Computed values

DFT-PBEsol run on Pt2In (space group P63/mmc), -1% biaxial strain in the (0001) plane finished: density of states within about 0.2 eV of the Fermi level = 0.285 states/eV per atom, energy relative to the unstrained cell = 4.603 meV/atom, mean in-plane stress, positive in tension = -4.544 GPa
BLYP run on PdNi2B (space group Cmcm), +0.5% biaxial strain in the (001) plane finished: density of states within about 0.2 eV of the Fermi level = 0.613 states/eV per atom
HISS run on LaFe2C2 (space group I4/mmm) finished: density of states within about 0.2 eV of the Fermi level = 0.291 states/eV per atom
BEEF-vdW run on orthorhombic MnNi5 (space group Cmmm) finished: density of states within about 0.2 eV of the Fermi level = 1.009 states/eV per atom, spin polarisation near the Fermi level = -30.90 %, largest spin moment on one atom = 3.196 μB